DFT results

Within HLE17, tetragonal Pt₃PdCo₄ [No. 99] is found to have a density of states within about 0.2 eV of the Fermi level of 0.746 states/eV per atom, a spin polarisation near the Fermi level of -64.57 % and a largest spin moment on one atom of 2.048 μB.